At the DFT-HSE06 level, Ti$_3$Mo$_3$C$_4$N$_2$ (P4mm, no. 99) (at the lattice parameters of Ti$_3$Ta$_3$C$_4$N$_2$) shows a DOS within ~0.4 eV of E$_F$ of 0.371 states/eV per atom.